First-principles data

crystal & symmetry & case & method & result & expt. \\
\hline
hafnium niobium chromium nitride (Hf$_{2}$Nb$_{2}$CrN$_{5}$) & I4/mmm & -1.2% biaxial strain in the (001) plane & GGA-PBE & net magnetic moment 0.24 μB/atom & - \\
ZnSO4 & F-43m & at 6 GPa & GGA-PBE & lattice constant a 7.679 Å; density 2.368 g/cm³; mean distance to the nearest neighbour 1.526 Å; shortest distance from O to its first shell of neighbours 1.458 Å; longest distance from O to its first shell of neighbours 1.458 Å; change in volume -6.732 % & ZnSO4 (zinkosite, Pnma) at ambient pressure: density = 3.883 g/cm³ (298 K) \\